PBEsol (partly with r²SCAN force constants) + T-matrix and Boltzmann transport run on cubic BAs in F-43m, S on As's site, charge +1, no free-carrier scattering (remark: the same calculation in r2SCAN missed its lab check on dopants that give free carriers) finished: defect density required to reduce the lattice thermal conductivity by 10% at 300 K = 1.2e+18 per cm³, defect density required to reduce the lattice thermal conductivity by 50% at 300 K = 1.4e+19 per cm³
r²SCAN + T-matrix and Boltzmann transport run on beta-Ga2O3, O-site P, 3-fold O site (bonded to 2 tetrahedral Ga), q = +1, off-site P, without phonon–carrier scattering, orientational average (remark: this method missed its lab check on dopants that give free carriers; the defect's scattering is probably a little low) finished: defect density required to reduce the lattice thermal conductivity by 10% at 300 K = 3.7e+19 per cm³, defect density required to reduce the lattice thermal conductivity by 50% at 300 K = 7.6e+20 per cm³
PBEsol (partly with r²SCAN force constants) + T-matrix and Boltzmann transport run on diamond cubic Si, interstitial C atom, neutral charge state (remark: the same calculation in r2SCAN missed its lab check; rough, as its electronic state depends on the k-points; rough, as it relaxed to another structure than r2SCAN's; that move may be an artifact of one k-point; rough, as its distortion may be an artifact of one k-point) finished: defect density required to reduce the lattice thermal conductivity by 10% at 300 K = 2.1e+18 per cm³, defect density required to reduce the lattice thermal conductivity by 50% at 300 K = 4.3e+19 per cm³
HSE06 (partly with r²SCAN force constants) + T-matrix and Boltzmann transport run on wurtzite InN, In-site Ge, charge state +1, free-carrier scattering neglected, directionally averaged (remark: the same calculation in r2SCAN missed its lab check on dopants that give free carriers; the defect's scattering is probably a little low) finished: defect density required to reduce the lattice thermal conductivity by 10% at 300 K = 7.6e+18 per cm³, defect density required to reduce the lattice thermal conductivity by 50% at 300 K = 1.7e+20 per cm³
r²SCAN + T-matrix and Boltzmann transport run on zinc-blende GeSi in F-43m, Er on Si's site, ordered model, charge +1, Er relaxed off the site, no free-carrier scattering (remark: this method missed its lab check on dopants that give free carriers; rough, as its electronic state depends on the k-points; the real, disordered material conducts heat much less well; sensitive to a small gap between the defect's levels) finished: defect density required to reduce the lattice thermal conductivity by 10% at 300 K = 5.8e+17 per cm³, defect density required to reduce the lattice thermal conductivity by 50% at 300 K = 1.3e+19 per cm³
PBEsol (partly with r²SCAN force constants) + T-matrix and Boltzmann transport run on 3C-SiC, C-site Mg, q = +4, Mg displaced from the lattice site on relaxation, similar to a vacancy–interstitial complex, without phonon–carrier scattering (remark: the same calculation in r2SCAN missed its lab check on dopants that give free carriers; the defect's scattering is probably a little low; may not be converged in the phonon mesh; from a small supercell, whose images affect the defect strongly) finished: defect density required to reduce the lattice thermal conductivity by 10% at 300 K = 1.6e+18 per cm³, defect density required to reduce the lattice thermal conductivity by 50% at 300 K = 3.5e+19 per cm³
PBEsol (partly with r²SCAN force constants) + T-matrix and Boltzmann transport run on wurtzite GaN, vacant Ga lattice site, charge state -3, free-carrier scattering neglected, directionally averaged (remark: the same calculation in r2SCAN missed its lab check on dopants that give free carriers; the defect's scattering is probably a little low; a lower structure may have been missed; this charge state may not be the stable one) finished: defect density required to reduce the lattice thermal conductivity by 10% at 300 K = 3.8e+18 per cm³, defect density required to reduce the lattice thermal conductivity by 50% at 300 K = 5e+19 per cm³
PBEsol (partly with r²SCAN force constants) + T-matrix and Boltzmann transport run on zinc blende BP, P-site O, q = -1, O relaxed off-site, no electron–phonon scattering (remark: the same calculation in r2SCAN missed its lab check on dopants that give free carriers; from a small supercell, whose images affect the defect strongly) finished: defect density required to reduce the lattice thermal conductivity by 10% at 300 K = 1.5e+18 per cm³, defect density required to reduce the lattice thermal conductivity by 50% at 300 K = 2.6e+19 per cm³
PBEsol (partly with r²SCAN force constants) + T-matrix and Boltzmann transport run on beta-Si3N4 in P63/m, Cr on Si's site, neutral, 2 unpaired electrons, averaged over directions (remark: the same calculation in r2SCAN missed its lab check; leaves out scattering by the defect's spin or reorientation; this method makes the pure crystal's conductivity far too high; a defect's relative effect may be much too large) finished: defect density required to reduce the lattice thermal conductivity by 10% at 300 K = 7.6e+18 per cm³, defect density required to reduce the lattice thermal conductivity by 50% at 300 K = 1.2e+20 per cm³
PBEsol (partly with r²SCAN force constants) + T-matrix and Boltzmann transport run on baddeleyite-type HfO2, Hf-site La, charge state -1, free-carrier scattering neglected, directionally averaged (remark: the same calculation in r2SCAN missed its lab check on dopants that give free carriers; the defect's scattering is probably a little low; the host's anharmonic force constants fit less well than usual) finished: defect density required to reduce the lattice thermal conductivity by 10% at 300 K = 5.8e+19 per cm³, defect density required to reduce the lattice thermal conductivity by 50% at 300 K = 8.7e+20 per cm³
r²SCAN + T-matrix and Boltzmann transport run on ZnInGaO4 in R3m, Au on Ga's site, ordered model, neutral, averaged over directions (remark: this method missed its lab check; the real, disordered material conducts heat much less well) finished: defect density required to reduce the lattice thermal conductivity by 10% at 300 K = 1.6e+19 per cm³, defect density required to reduce the lattice thermal conductivity by 50% at 300 K = 3.7e+20 per cm³
HSE06 (partly with r²SCAN force constants) + T-matrix and Boltzmann transport run on diamond-cubic Ge in Fd-3m, B on Ge's site, charge -1, no free-carrier scattering (remark: the same calculation in r2SCAN missed its lab check on dopants that give free carriers; from a small supercell, whose images affect the defect strongly) finished: defect density required to reduce the lattice thermal conductivity by 10% at 300 K = 3.4e+19 per cm³, defect density required to reduce the lattice thermal conductivity by 50% at 300 K = 6.5e+20 per cm³
r²SCAN + T-matrix and Boltzmann transport run on AlSb in F-43m, O on Sb's site, charge -1, O relaxed off the site, no free-carrier scattering (remark: this method missed its lab check on dopants that give free carriers; the defect's scattering is probably a little low) finished: defect density required to reduce the lattice thermal conductivity by 10% at 300 K = 1e+18 per cm³, defect density required to reduce the lattice thermal conductivity by 50% at 300 K = 1.3e+19 per cm³
PBEsol (partly with r²SCAN force constants) + T-matrix and Boltzmann transport run on zinc blende GaSb in F-43m, Sb-site F, neutral, F relaxed off-center, resembling a vacancy-interstitial pair (remark: the same calculation in r2SCAN missed its lab check; from a small supercell, whose images affect the defect strongly; the host's gap nearly or wholly closes in this functional; sensitive to a small gap between the defect's levels) finished: defect density required to reduce the lattice thermal conductivity by 10% at 300 K = 2.1e+18 per cm³, defect density required to reduce the lattice thermal conductivity by 50% at 300 K = 3.7e+19 per cm³
r²SCAN + T-matrix and Boltzmann transport run on periclase (MgO), interstitial F atom, charge state -1, free-carrier scattering neglected (remark: this method missed its lab check on dopants that give free carriers; the defect's scattering is probably a little low; may not be converged in the phonon mesh) finished: defect density required to reduce the lattice thermal conductivity by 10% at 300 K = 1.4e+19 per cm³, defect density required to reduce the lattice thermal conductivity by 50% at 300 K = 2.4e+20 per cm³
HSE06 (partly with r²SCAN force constants) + T-matrix and Boltzmann transport run on 3C-GaP, P-site F, neutral, F relaxed off-center, resembling a vacancy-interstitial pair (remark: the same calculation in r2SCAN missed its lab check) finished: defect density required to reduce the lattice thermal conductivity by 10% at 300 K = 1.4e+18 per cm³, defect density required to reduce the lattice thermal conductivity by 50% at 300 K = 2.3e+19 per cm³